Within LDA, WMoS₄ (P6̄m2) (P-6m2 order with 50% unlike pairs) (remark: doubtful: it includes the strain energy of another functional's geometry) is found to have an energy relative to the P-6m2 order with 0% unlike pairs of -1.767 meV/atom. Cs2AgAuS2 (Pmma) was studied in HSE06 (remark: doubtful: it includes the strain energy of another functional's geometry), where its energy relative to the P-6m2 order with 0% unlike pairs equals -0.544 meV/atom. Within HSEsol+SOC, K₂AgAuS₂ (P6̄m2) (P-6m2 order with 50% unlike pairs) (remark: doubtful: it includes the strain energy of another functional's geometry) is found to have an energy relative to the P-6m2 order with 0% unlike pairs of 1.593 meV/atom. Cs₂Zn₂SbP (P6̄m2) (P-6m2 order with 50% unlike pairs) was studied in PBEsol, where its energy relative to the P-6m2 order with 0% unlike pairs equals -29.47 meV/atom.